First-principles data

We ran r2SCAN+D3(BJ) on a Sc substitutional on Ta in rhombohedral TaS$_2$ (R$\bar{3}$m) (8.33% Sc) (remark: doubtful: the cells may differ in a second way, such as a distortion that only some of them made, so their differences needn't come from the stated change) and found that its density of states within about 0.4 eV of the Fermi level is 0.307 states/eV per atom.